First-principles data

C<sub>4</sub>H<sub>5</sub>BrClN<sub>3</sub> in P-1, no. 2, at 0.5 GPa by HISS (remark: doubtful) => hole conductivity effective mass (directional harmonic mean) 1.408 m_0
ordered ZnS<sub>0.5</sub>Se<sub>0.25</sub>Te<sub>0.25</sub> in Pm, no. 6, -0.8% biaxial strain in the (001) plane by r²SCAN => hole conductivity effective mass (directional harmonic mean) 0.332 m_0, E<sub>strained</sub> − E<sub>unstrained</sub> 1.099 meV/atom, average in-plane stress (σ<sub>xx</sub> + σ<sub>yy</sub>)/2 (tensile > 0) -0.985 GPa
BiO<sub>2</sub> in C2/c, no. 15, +1.5% biaxial strain in the (100) plane by r²SCAN => hole conductivity effective mass (directional harmonic mean) 2.031 m_0, E<sub>strained</sub> − E<sub>unstrained</sub> 3.113 meV/atom, average in-plane stress (σ<sub>xx</sub> + σ<sub>yy</sub>)/2 (tensile > 0) 2.637 GPa
O<sub>8</sub>PSbSrZr in Cm, no. 8 by vdW-DF3-opt1 (remark: doubtful) => hole conductivity effective mass (directional harmonic mean) 4.396 m_0
Bi<sub>4</sub>HfPt<sub>4</sub>Zr<sub>2</sub> in Ama2, no. 40 by GGA-PBEsol (remark: doubtful: the gap is so narrow that the bands may be inverted) => hole conductivity effective mass (directional harmonic mean) 0.361 m_0
C12H10I2CdN2O4 in P-1 by DFT-LDA => hole conductivity effective mass (directional harmonic mean) 0.754 m_0
C<sub>18</sub>H<sub>10</sub>I<sub>2</sub>O<sub>2</sub>S<sub>2</sub> in P2<sub>1</sub>/c, no. 14 by rVV10 (remark: doubtful) => hole conductivity effective mass (directional harmonic mean) 7.124 m_0
ordered Ge<sub>0.4</sub>Sn<sub>0.6</sub>S<sub>1.2</sub>Se<sub>0.8</sub> in P3m1, no. 156 by r2SCAN+D3(BJ) => hole conductivity effective mass (directional harmonic mean) 0.529 m_0
Al<sub>2</sub>Be<sub>8</sub>CoIr in P-4m2, no. 115, +1% uniaxial strain along [100] by GGA-PBEsol => hole conductivity effective mass (directional harmonic mean) 0.311 m_0, E<sub>strained</sub> − E<sub>unstrained</sub> 1.123 meV/atom, uniaxial stress σ (positive in tension) 3.705 GPa
InLaS<sub>2</sub> in R-3m, no. 166, at 0.5 GPa by AM05 => hole conductivity effective mass (directional harmonic mean) 0.372 m_0
ZrTiGe2O8 in I-4, -1.2% biaxial strain in the (001) plane by optB86b-vdW (remark: doubtful) => hole conductivity effective mass (directional harmonic mean) 1.607 m_0
Al<sub>5</sub>As<sub>4</sub>In<sub>2</sub>P<sub>3</sub> in R3m, no. 160 by N12 => hole conductivity effective mass (directional harmonic mean) 0.277 m_0